With RPA@r2SCAN, we obtain for AsP7 (P1) an E_f of 0.0 eV per atom. With r2SCAN+D3(BJ), we obtain for Cs3RbCu2AsP (Pm) (remark: doubtful: it includes the strain energy of another functional's geometry) an E_f of -0.4 eV per atom. Calculations on La2Ti2GeO9 (C2/m) with r²SCAN yield an E_f of -3.2 eV per atom. Calculations on KBaHgAs (F-43m) with HSE yield an E_f of -0.7 eV per atom.